First-principles data

Q: What does LDA give for Cs1 Sb2 Tl1 Zn2 (space group P3̄m1, No. 164)?
A: The electron band mass is 0.03 mₑ.

Task: estimate the rVV10 result for a 2D form of O1 Po1 Th1 (space group P4/nmm, No. 129) (1 monolayer).
Answer: electron band mass 0.27 mₑ